Simulation summary

r²SCAN+rVV10 gives dolomite (CaMgC$_2$O$_6$) a density of 2.92 g/cm³, an energy above competing phases of -2 meV/atom and a cohesive energy of 6.01 eV/atom. Measurements on CaMgC2O6 (R-3) find a density of 2.8 g/cm³ (dolomite, average for mineral).
HSE06 gives CuMg30AlO32 [P4/mmm] a density of 3.73 g/cm³ and an energy above competing phases of 22 meV/atom.
r2SCAN gives Y$_6$N$_5$F [C2/m] a density of 5.86 g/cm³, an energy above competing phases of 17 meV/atom, a cohesive energy of 6.24 eV/atom and a states at Fermi level of 0.21 per eV per atom.
r2SCAN predicts that Hf$_4$C$_3$N [C2/m] has a density of 12.91 g/cm³, an energy above competing phases of 1 meV/atom, a cohesive energy of 7.98 eV/atom and a states at Fermi level of 0.15 per eV per atom.